Calculations on the reaction O-Y(MeCp)2* + H2O → O-Y(MeCp)(OH)* + MeCpH (co-reactant's ligand exchange; following O-H* + Y(MeCp)3 → O-Y(MeCp)2* + MeCpH; the grafted Y is bonded to one O and one OH of the surface) on α-cristobalite SiO₂(101) slab with 4.9 single Si–OH groups per square nanometer of surface (simulation cell of area 1.63 nm²) with transition-state theory on RPBE//r²SCAN+rVV10 (remark: r2SCAN+rVV10 missed its lab check on barriers) yield a log10(r/s⁻¹) per free site from the gas at 1 Torr and 200 °C of 2.1, a log10(r/s⁻¹) per free site from the gas at 1 Torr and 300 °C of 2.1, a log10(r/s⁻¹) per free site from the gas at 1 Torr and 400 °C of 2.2, a log10 surface reaction rate constant (s⁻¹, from the adsorbed state, 100 °C) of 2.6, a log10 surface reaction rate constant (s⁻¹, from the adsorbed state, 200 °C) of 4.6 and a log10 surface reaction rate constant (s⁻¹, from the adsorbed state, 300 °C) of 5.9.